{"compound": "In2AsSe", "space_group": "P4/mmm", "system": "(001) surface", "method": "r²SCAN", "E_surf [J m-2]": 0.37}
{"compound": "CsZnInAs2", "space_group": "I-4m2", "system": "(103) face", "method": "r2SCAN+rVV10", "E_surf [J m-2]": 0.47}
{"compound": "NaSc3S4", "space_group": "R-3m", "system": "(01-15) face", "method": "r²SCAN", "E_surf [J m-2]": 0.67}
{"compound": "CoAsS", "space_group": "Pbca", "system": "(001) surface, no spin", "method": "r²SCAN", "E_surf [J m-2]": 0.94}
{"compound": "Pt2SnO6", "space_group": "P2_1/c", "system": "(011) face", "method": "r²SCAN", "E_surf [J m-2]": 1.72}
{"compound": "CaCu2Ga8", "space_group": "I4/mmm", "system": "(105) face", "method": "r²SCAN", "E_surf [J m-2]": 0.87}
{"compound": "GeI2", "space_group": "R-3m", "system": "(0001) face", "method": "r2SCAN+rVV10", "E_surf [J m-2]": 0.11}
{"compound": "ordered Hf0.4Zr0.6B2", "space_group": "P6/mmm", "system": "(10-13) face", "method": "r²SCAN", "E_surf [J m-2]": 3.45}
{"compound": "LiTl2CoF6", "space_group": "Fm-3m", "system": "(331) face", "method": "r²SCAN", "E_surf [J m-2]": 0.29}
{"compound": "Sr2AlRhO6", "space_group": "Fm-3m", "system": "(331) face", "method": "GGA-PBEsol", "E_surf [J m-2]": 1.54}
{"compound": "SbSiSe3", "space_group": "P-31m", "system": "(0001) face", "method": "r2SCAN+rVV10", "E_surf [J m-2]": 0.14}
{"compound": "Tl2LuSc5Te10", "space_group": "Pm", "system": "(001) face", "method": "r²SCAN", "E_surf [J m-2]": 0.28}
{"compound": "MnGe3O8", "space_group": "Immm", "system": "(013) face", "method": "r²SCAN", "E_surf [J m-2]": 1.45}
{"compound": "CaZn9Si2", "space_group": "I4_1/amd", "system": "(101) face", "method": "r²SCAN", "E_surf [J m-2]": 0.65}
{"compound": "Ba2CdTe4", "space_group": "Pc", "system": "(21-2) surface", "method": "r2SCAN+rVV10", "E_surf [J m-2]": 0.49}
{"compound": "TlGeTe2", "space_group": "P2_1/c", "system": "(140) face", "method": "r2SCAN+rVV10", "remark": "perhaps lowered by a distortion", "E_surf [J m-2]": 0.28}
{"compound": "LiCaPO4", "space_group": "P63", "system": "(20-21) surface", "method": "r²SCAN", "remark": "perhaps lowered by a distortion", "E_surf [J m-2]": 1.00}
{"compound": "CsGaS2-mC16", "system": "(010) face", "method": "r2SCAN+rVV10", "E_surf [J m-2]": 0.18}
{"compound": "CsHg3Cd3GeAs3Se12", "space_group": "R3", "system": "(10-11) face", "method": "r2SCAN+rVV10", "remark": "may be polar", "E_surf [J m-2]": 0.54}
{"compound": "CsLiYTe3", "space_group": "Cmcm", "system": "(011) face", "method": "r2SCAN+rVV10", "E_surf [J m-2]": 0.25}
{"compound": "PaCoGe", "space_group": "Pnma", "system": "(102) surface, no spin", "method": "r²SCAN", "E_surf [J m-2]": 1.63}
{"compound": "C11b NbSi2", "system": "(105) face", "method": "r²SCAN", "E_surf [J m-2]": 1.85}
{"compound": "Sm4Ti3O12", "space_group": "R-3", "system": "(11-23) face", "method": "r²SCAN", "E_surf [J m-2]": 1.31}
{"compound": "Fe8NiRh3", "space_group": "P4/mmm", "system": "(103) face", "method": "r²SCAN", "E_surf [J m-2]": 2.43}